compound; symmetry; case; functional; remark; result
PdSe6I2; P-1; -; HSE06+D3; -; volume 30.0 Å^3/atom
ordered SnGe1.5Si0.5N4; R3m, #160; neutral Sn_Ge center, 28-atom cell; hybrid DFT (HSE06); -; "calculated width of the largest electronic gap close to EF 2.705 eV; calculated HOMO-LUMO gap 2.705 eV"
NbNiGe; I4/mmm; -; DFT (r2SCAN); -; electronic DOS in a window of about ±0.2 eV centered on the Fermi energy 0.688 states/eV per atom
MgLa2GeO6; R-3; As substituting for O, 1 in 18; MACE-MPA-0 (machine-learned potential); -; substitution energy E_sub 6.98 eV
Rb2KTeH; P4/mmm, #123; Bi_Te center, 1 in 8; r2SCAN+D4; -; substitution energy E_sub 2.65 eV
SnZn2Sb2; I4cm; (100) surface, 4.2 Å film; DFT-PBEsol; doubtful; electronic DOS in a window of about ±0.2 eV centered on the Fermi energy 0.387 states/eV per atom
InAl2AsSb2 (010); Imm2, #44; 6.5 Å film; DFT (r2SCAN); -; EA 4.87 eV
ordered Ta0.25Nb0.75NO; C2, #5; -; PBE0; -; calculated E_gap 2.90 eV
Co3Ga; I4/mmm, #139; -; DFT-PBEsol; -; volume 11.0 Å^3/atom
La2Au4InGa3; P-4m2; neutral Au vacancy (site 3 of 3), 30-atom cell; hybrid DFT (HSE06); -; electronic DOS in a window of about ±0.4 eV centered on the Fermi energy 0.456 states/eV per atom
Na2AgTlF6; R3, #146; -; DFT (LDA); doubtful; calculated width of the largest electronic gap close to EF 1.163 eV
LiRaAgAs2; I-4m2, #119; -; PET-MAD-S 1.6 (machine-learned potential); -; "G_Hill 29.24 GPa; VRH-averaged elastic modulus E 73.59 GPa; C11 90.49 GPa; C12 27.80 GPa; C13 34.16 GPa; C33 83.63 GPa"
HfTa2MoC4 (010); C2/m, #12; 4.7 Å film; hybrid DFT (HSE06); -; calculated E_gap 0.00 eV
SrAuP; P-6m2, #187; -; r2SCAN+SOC; doubtful: it includes the strain energy of another functional's geometry; ΔEf -1.06 eV atom⁻¹
Nb3WAl2C2; P3m1, #156; P_C center (next to 6 Nb), 1 in 8; DFT-PBEsol; -; electronic DOS in a window of about ±0.4 eV centered on the Fermi energy 0.407 states/eV per atom
TiGeO4; Pmmm, #47; N_O center (next to 3 Ge), 3.12% N; hybrid DFT (HSE06); -; "lattice constant a 2.900 Å; unit-cell edge length b 6.388 Å; unit cell dimension c 6.386 Å; avg. dopant–NN distance (3 neighbors) 1.955 Å; change in average atomic volume 0.426 %"
ScBi2SbTe6; Pm; -; rVV10; doubtful; average electron effective mass 0.25 m_e
TaW3Mo4 (010); Immm, #71; 4.5 Å film; hybrid DFT (HSE06); -; WF 4.62 eV
FeNb2O6 (010); C2/m, #12; 5.6 Å film; r2SCAN+rVV10; -; net spin moment 0.44 Bohr magnetons per atom
PdAu4Ag4 (001); I4/mmm, #139; 6.0 Å film; HSEsol; doubtful: it includes the strain energy of another functional's geometry; surface energy 1.23 J/m2
Mg14ZrAl; Amm2; Pb substituting for Mg (site 5 of 7), 1 in 28; SOGGA; -; substitution energy E_sub -0.22 eV
GeSSe; P21/c, #14; 2D form, 1 layer; rev-vdW-DF2; -; E_vac − E_VBM 6.03 eV
ScHf3C2S2 (11-20); P3m1, #156; 5.0 Å film; hybrid DFT (HSE06); doubtful: it includes the strain energy of another functional's geometry; surface energy 2.42 J/m2
CaNiRuGe2; I-4m2, #119; -; r2SCAN+rVV10; -; electronic DOS in a window of about ±0.4 eV centered on the Fermi energy 0.392 states/eV per atom